Calculated properties

crystal  case  functional  remark  areal density of contacts from the film's N to the electrode's Ti [per nm²]  shortest length of contacts from the film's N to the electrode's Ti [Å]  mean length of contacts from the film's N to the electrode's Ti [Å]  areal density of contacts from the film's Al to the electrode's Ti [per nm²]  shortest length of contacts from the film's Al to the electrode's Ti [Å]  mean length of contacts from the film's Al to the electrode's Ti [Å]
shorted thin-film capacitor of wurtzite-structured Al0.67Sc0.33N(0001) with Ti-terminated TiN(111) as top and bottom electrodes  8 cation planes thick, ordered alloy with zigzag chains of the rarer cation, rock-salt TiN strained to fit the film, single domain, with Mg in place of all the outermost cations at its top interface, polarized toward the top interface, at the interface that the polarization points away from  r2SCAN+rVV10  not checked against measurements; the electrode is strained by up to 5.6%; an interface reacted  25.3  2.24  2.30  14.5  2.63  2.87